Calculated properties

- NaCuMnSe2 (space group Cm), +0.8% biaxial strain in the (001) plane: r²SCAN maximum first-shell Cu–neighbour separation r_max 2.934 Å, relative change in the (001) interplanar spacing -0.568 %
- FeRu3 (space group Pmm2): r²SCAN density of states within about 0.2 eV of the Fermi energy 0.916 states/eV per atom, mean magnitude of the group velocity on the Fermi surface 4.326 10⁵ m/s
- cinnabar (HgS), at 2 GPa: HSE06+D3 a-axis length 4.113 Å, c lattice constant 9.409 Å, ρ 8.409 g/cm³, average nearest-neighbor distance 2.385 Å, shortest S–neighbor distance in the first coordination shell 2.385 Å, maximum first-shell S–neighbour separation r_max 2.385 Å [expt.: HgS (cinnabar, P3121) at ambient pressure: a = 4.149, c = 9.495 Å (298 K, X-ray diffraction), density 8.1 g/cm³]
- BaY2FeO6 (space group R-3): r²SCAN (remark: doubtful) magnetization M 0.40 μB per atom